Formula; Space group; Case; Functional; Remark; Result
N-for-O substitution in amorphous Ga-Zn oxide with 1 Ga to every 1 Zn; -; in place of an O atom that had two Ga neighbors at 1.85 and 1.89 Å and one Zn neighbor at 1.97 Å; DD-PBE0; "a learned potential made the glass; not checked against measurements, and a related check on crystals missed; a single hole may be bound too weakly; one site in one model"; "transition level below conduction band (+1/0) 2.27 eV; transition level above valence band (+1/0) 1.83 eV"
a-In-Al-Zn-O (In:Al:Zn = 3:1:2) containing an H_i defect; -; S1 (154-atom structural model); HISS; "a learned potential made the glass; not checked against measurements"; "transition level below conduction band (+1/-1, between each charge's most stable site, counting only the hydride at -1) -0.46 eV; transition level below conduction band (+1/-1, between each charge's most stable site) -0.24 eV"
N on O's site in amorphous Ga-Zn oxide (Ga:Zn = 5:1); -; mean over sites; HISS; "a learned potential made the glass; not checked against measurements, and a related check on crystals missed; a single hole may be bound too weakly"; "transition level below conduction band (+1/0) 2.19 eV; transition level below conduction band (0/-1) 1.86 eV; transition level above valence band (+1/0) 2.21 eV; transition level above valence band (0/-1) 2.55 eV"
2H-MoS₂; -; Au_Mo; HSE06 hybrid DFT; "spin-orbit coupling matters here, and is left out; less sure for a partly filled d or f shell; a charge may not be stable; a lower state may be missing"; transition level below conduction band (-1/-2) 0.08 eV
interstitial H in amorphous Sn-Zn oxide (Sn:Zn = 1:2); -; mean over samples; DD-PBE0; "a learned potential made the glass; not checked against measurements; some of its traps are shallow in r2SCAN, and may ionise in a larger cell"; transition level below conduction band (+1/-1, between each charge's most stable site) -0.01 eV
a-Ga-Zn-O (Ga:Zn = 1:2) containing an O_i defect; -; at a site where it rests at charge 0 as a peroxide ion, with O bonded to Zn at 1.97 Å, Zn at 2.04 Å, Zn at 2.20 Å, and O bonded to Zn at 2.01 Å, Ga at 2.20 Å, Zn at 2.50 Å; HSE06 hybrid DFT; "a learned potential made the glass; not checked against measurements, and a related check on crystals missed; the RPA puts such levels lower in energy; one site in one model"; transition level below conduction band (0/-2) 1.10 eV
one N atom replacing one O atom in a-InGaZnO₄; -; at a host O position coordinated by Ga (1.92 Å), Zn (2.00 Å), Ga (2.11 Å) and In (2.25 Å) before substitution; HSE06 hybrid DFT; "a learned potential made the glass; not checked against measurements, and a related check on crystals missed; a single hole may be bound too weakly; one site in one model; includes a lasting rearrangement of the glass"; "transition level below conduction band (0/-1) 1.31 eV; transition level above valence band (0/-1) 1.11 eV"
a-In-Ga-Zn-O (In:Ga:Zn = 3:1:1) containing an O_i defect; -; site hosting a peroxo group at net defect charge 0, with Zn–O (1.97 Å) and Ga–O (2.04 Å) bonds to one atom and two In–O bonds (2.09, 2.19 Å) to the other; HISS; "a learned potential made the glass; not checked against measurements, and a related check on crystals missed; one site in one model; includes a lasting rearrangement of the glass"; transition level below conduction band (0/-2) 0.84 eV
a-In-Ga-Zn-O (In:Ga:Zn = 2:1:2) containing an O_i defect; -; at a site where it rests at charge 0 as a peroxide ion, with O bonded to Zn at 1.99 Å, Zn at 2.05 Å, and O bonded to Ga at 2.10 Å, In at 2.24 Å, Zn at 2.25 Å; DD-PBE0; "a learned potential made the glass; not checked against measurements, and a related check on crystals missed; one site in one model"; transition level below conduction band (0/-2) 1.21 eV
B-Nb₂O₅; C2/c; H_O, site 8f (2 × Nb, mean bond length 1.94 Å); DD-RSH-CAM; this method missed its lab check; transition level below conduction band (+1/0) 0.71 eV
Li adatom on free-standing monolayer 2H-MoTe₂; -; -; HSE06 hybrid DFT; "the defect holds the carrier little better than the perfect sheet does; a charge is only barely stable; such values missed their lab check"; transition level below conduction band (0/-1) 0.03 eV
interstitial H in amorphous In-W oxide (In:W = 5:1); -; 165-atom sample no. 5; HSE06 (relaxed in HSE06); "a learned potential made the glass; not checked against measurements; the RPA puts such levels lower in energy"; "transition level below conduction band (+1/-1, between each charge's most stable site, counting only the hydride at -1) -0.54 eV; transition level below conduction band (+1/-1, between each charge's most stable site) -0.21 eV"
free-standing h-BN monolayer with an Zr adatom; -; -; dielectric-dependent range-separated hybrid r2SCAN; "the conduction band edge is a weakly bound state; such values missed their lab check"; transition level below conduction band (+1/0) 3.99 eV
a-In-Ga-Zn-O (In:Ga:Zn = 1:3:2) containing an O_i defect; -; where the defect of charge 0 is a peroxide species, first O coordinated to Ga at 1.88 Å and Zn at 2.05 Å, second to Zn at 2.13 Å and In at 2.21 Å; r2SCAN meta-GGA; "a learned potential made the glass; not checked against measurements, and a related check on crystals missed; the RPA puts such levels lower in energy; one site in one model; includes a lasting rearrangement of the glass"; transition level below conduction band (0/-2) 0.91 eV
F-for-O substitution in amorphous In-Ga oxide with 1 In to every 5 Ga; -; O site, d(O–Ga) = 1.89, 1.93, 2.06, 2.28 Å in the pristine structure; HISS; "a learned potential made the glass; not checked against measurements; one site in one model; one of its charges may have a lower form; includes a lasting rearrangement of the glass"; transition level below conduction band (+1/-1) -0.76 eV